Calculations on GaCoFe (I4mm) with SevenNet-0 (machine-learned potential) (remark: doubtful: it relaxed to a cell whose proportions differ from the given one's by over 8%) yield an incompressibility of 144 GPa.
With DFT-PBEsol, we obtain for ReSTe (P63mc) an average DOS within approximately ±0.2 eV of the Fermi level of 0.783 states/eV per atom.
Calculations on TiWSe4 (Cmmm) with DFT (LDA) yield an enthalpy of formation of -0.53 eV/atom.
With DFT-r2SCAN, we obtain for ordered RuAs1.5P0.5 (Pm) (under biaxial strain of +1.2% in the (001) plane) a ΔE vs. the undeformed cell of 5.490 meV atom⁻¹ and an average in-plane stress (tensile positive) of 4.542 GPa.